Formula  Case  Functional  Remark  Result
Ca-substituted polar orthorhombic Hf0.5Zr0.5O2 with Ca on 6.25% of cation sites and 3.12% of the O sites vacant to compensate it  (001) thin film, in-plane biaxial strain +2%, one Hf15Zr15Ca2O62 quasirandom supercell, homogeneous ferroelectric switching along the Pbcm path in which O²⁻ penetrates the cation planes  r²SCAN+rVV10  -  volume per cation at the transition state 33.86 Å³; computed VBM–CBM gap (at the transition state) 3.72 eV
AlN:Mg,Zr (16.7 and 16.7 cat%, respectively), layered hexagonal structure with the layers fixed flat  in-plane lattice fixed to that of wurtzite (0001) at +3% biaxial strain, one Al32Mg8Zr8N48 special quasirandom structure  r²SCAN+rVV10  -  unit-cell volume per cation site 21.25 Å³; c/a lattice parameter ratio 1.317; mean biaxial stress (tension positive) -9.0 GPa
ZrO2 in the polar orthorhombic phase (space group Pca2_1, No. 29) with uncompensated V_O on 1.56% of O sites  (001) thin film, ε_biaxial = +2%, Zr32O63 supercell, coherent switching by interchange of the polar and spacer layers  r²SCAN+rVV10  -  volume per cation at the transition state 35.04 Å³; computed VBM–CBM gap (at the transition state) 1.45 eV
ZB ZnO containing 25% lithium and 25% indium (cation basis)  zero pressure, one Zn24Li12In12O48 SQS  r²SCAN+rVV10  -  unit-cell volume per cation site 24.40 Å³
Nd-substituted polar orthorhombic HfO2 with Nd on 6.25% of cation sites and 1.56% of the O sites vacant to compensate it  (111) layer under equibiaxial strain of +2%, one Hf30Nd2O63 special quasi-random cell, domain-wall-free polarization reversal through the tetragonal phase  r²SCAN+rVV10  the tetragonal structure is no minimum here, so the path may pass by others; 4f levels left out  volume per cation at the transition state 34.20 Å³; computed VBM–CBM gap (at the transition state) 3.88 eV
rock salt AlN with Be on 12.5% of the cation sites and Hf on 12.5% of the cation sites  stress-free, one quasi-random Al36Be6Hf6N48 cell  r²SCAN+rVV10  -  unit-cell volume per cation site 17.51 Å³
sphalerite-type AlN with As on 2.08% of the anion positions  unstrained Al48N47As supercell  r²SCAN+rVV10  -  unit-cell volume per cation site 21.17 Å³
layered hexagonal (held flat) Al0.75Sc0.25N with O on 6.25% of anion sites and compensating vacancies on 2.08% of cation sites  in-plane lattice fixed to that of wurtzite (0001) at -3% biaxial strain, one Al35Sc12N45O3 special quasirandom structure  r²SCAN+rVV10  -  unit-cell volume per cation site 19.72 Å³; c/a lattice parameter ratio 1.493; mean biaxial stress (tension positive) -45.7 GPa
polar Pca2₁ phase of ZrO2 with 3.12 cat.% Si and 3.12 cat.% Ti  zero pressure, one Zr30SiTiO64 SQS  r²SCAN+rVV10  the polar phase is strongly distorted  unit-cell volume per cation site 33.90 Å³; ⟨δ_polar⟩ of the anions from fluorite sites 0.175 Å
ZB Al0.67Sc0.33N containing 8.33% zinc and 8.33% titanium (cation basis)  zero pressure, one Al24Sc16Ti4Zn4N48 SQS  r²SCAN+rVV10  -  unit-cell volume per cation site 23.80 Å³
Ho-substituted polar orthorhombic ZrO2 with Ho on 6.25% of cation sites and 1.56% of the O sites vacant to compensate it  zero stress, single Zr30Ho2O63 SQS, homogeneous polarization switching via the tetragonal phase  r²SCAN+rVV10  4f levels left out  volume per cation at the transition state 34.23 Å³; computed VBM–CBM gap (at the transition state) 4.06 eV
Zn-substituted polar orthorhombic Hf0.5Zr0.5O2 with Zn on 3.12% of cation sites and 1.56% of the O sites vacant to compensate it  (111) thin film, +2% epitaxial strain, one Zr16Hf15ZnO63 SQS supercell, lowest unconstrained path found for ferroelectric switching of 32 f.u.  r²SCAN+rVV10  -  volume per cation at the transition state 33.95 Å³; computed VBM–CBM gap (at the transition state) 4.37 eV
NaCl-type AlN with 8.33% Ga and 8.33% Y substitution on the cation sublattice  zero pressure, one Al40Ga4Y4N48 SQS  r²SCAN+rVV10  -  unit-cell volume per cation site 17.83 Å³
antipolar orthorhombic (Pbca) Hf0.5Zr0.5O2 with Y on 6.25% of the cation sites and Ta on 6.25% of the cation sites  clamped to the polar phase's (001) plane at +2% biaxial strain, in its own lowest orientation, one quasi-random Hf14Zr14Y2Ta2O64 cell  r²SCAN+rVV10  -  unit-cell volume per cation site 34.12 Å³; mean biaxial stress (tension positive) 7.6 GPa
polar orthorhombic (Pca21) HfO2 with Mg on 3.12% of the cation sites, compensating vacancies on 1.56% of the O sites and uncompensated vacancies on 1.56% of the O sites  stress-free, one quasi-random Hf31MgO62 cell, uniform polarization reversal through the tetragonal structure  r²SCAN+rVV10  -  volume per cation at the transition state 33.08 Å³; computed VBM–CBM gap (at the transition state) 2.09 eV
Ca-substituted polar orthorhombic HfO2 with Ca on 6.25% of cation sites and 3.12% of the O sites vacant to compensate it  (001) thin film, in-plane biaxial strain -2%, one Hf30Ca2O62 quasirandom supercell, homogeneous ferroelectric switching along the Pbcm path in which O²⁻ penetrates the cation planes  r²SCAN+rVV10  -  volume per cation at the transition state 32.39 Å³; computed VBM–CBM gap (at the transition state) 3.65 eV
wurtzite GaN with Ca on 8.33% of the cation sites and Zr on 8.33% of the cation sites  (0001) film at -2% biaxial strain, one quasi-random Ga40Ca4Zr4N48 cell, lowest unconstrained path found for polarization reversal in 48 formula units  r²SCAN+rVV10  -  volume per cation at the transition state 23.92 Å³; ratio of lattice constants c/a at the transition state 1.685; computed VBM–CBM gap (at the transition state) 2.04 eV
antipolar Pbca-HfO2 with 6.25% of the host cations replaced by strontium and 3.12% of the oxygen sites left vacant to compensate  in-plane lattice fixed to the polar phase's (111) plane at +2% biaxial strain, most stable orientation of this phase, one Hf30Sr2O62 special quasirandom structure  r²SCAN+rVV10  -  unit-cell volume per cation site 34.34 Å³; mean biaxial stress (tension positive) 6.6 GPa
antipolar Pbca-HfO2 with 6.25% of the host cations replaced by gadolinium and 1.56% of the oxygen sites left vacant to compensate  in-plane lattice fixed to the polar phase's (111) plane at -1% biaxial strain, most stable orientation of this phase, one Hf30Gd2O63 special quasirandom structure  r²SCAN+rVV10  -  unit-cell volume per cation site 33.07 Å³; mean biaxial stress (tension positive) -3.6 GPa
Sc-substituted polar orthorhombic HfO2 with Sc on 6.25% of cation sites and 1.56% of the O sites vacant to compensate it  (001) layer under equibiaxial strain of +1%, one Hf30Sc2O63 special quasi-random cell, domain-wall-free polarization reversal through the tetragonal phase  r²SCAN+rVV10  the tetragonal structure is distorted  volume per cation at the transition state 33.72 Å³; computed VBM–CBM gap (at the transition state) 4.44 eV
AlN (wurtzite), Zn content 25% and Mo content 8.33% of cation sites  zero stress, single Al32Zn12Mo4N48 SQS, homogeneous polarization switching via the nonpolar h-BN-like phase  r²SCAN+rVV10  an electronic state is unsure  volume per cation at the transition state 20.78 Å³; ratio of lattice constants c/a at the transition state 1.295
tetragonal (P42/nmc) Hf0.5Zr0.5O2 with Ge on 3.12% of the cation sites and Ce on 3.12% of the cation sites  stress-free, one quasi-random Hf15Zr15GeCeO64 cell  r²SCAN+rVV10  -  unit-cell volume per cation site 33.41 Å³
polar orthorhombic (Pca21) HfO2 with S on 6.25% of the anion sites  stress-free, Hf32O60S4 cell  r²SCAN+rVV10  -  unit-cell volume per cation site 34.14 Å³; ⟨δ_polar⟩ of the anions from fluorite sites 0.352 Å
Mg-substituted polar orthorhombic Hf0.5Zr0.5O2 with Mg on 3.12% of cation sites and 1.56% of the O sites vacant to compensate it  in-plane lattice fixed to the polar phase's (001) plane at +3% biaxial strain, most stable orientation of this phase, one Zr16Hf15MgO63 special quasirandom structure  r²SCAN+rVV10  -  unit-cell volume per cation site 34.69 Å³; mean biaxial stress (tension positive) 8.5 GPa